According to rev-vdW-DF2, a single S atom adsorbed on clean ZrN(100) (remark: the same calculation in r2SCAN+rVV10 missed its lab check on barriers; the program warned about an electronic state) has a lowest hopping diffusion barrier of 0.217 eV. At the DFT (PBEsol) level, a Ni adatom on Mo(211) (remark: the same calculation in r2SCAN+rVV10 missed its lab check on barriers) shows a lowest hopping diffusion barrier of 0.443 eV, an activation energy for surface diffusion by hopping, second-lowest-barrier direction of 1.443 eV and an exchange diffusion barrier with a surface atom of 1.548 eV.